When a (11-20) slab of In4GaTe3Se2 (#166) (film thickness 4.2 Å) is calculated with PET-OMat-S (machine-learned potential), the surface energy is 0.1 J m⁻².